Within r2SCAN+rVV10, the band of the scissor of SiH2 bonded to two Si (one mode per cell) at the reacting site after the step Si2H6(g) → Si2H5* + H* (at two bonded surface atoms (bare Si and bare Si)) on otherwise H-covered Si(110) (1.3 nm² cell) (remark: the product may have lower forms) is found to have a harm. freq. of 909 cm^-1 and a harmonic wavenumber with deuterium substituted for hydrogen of 661 cm^-1.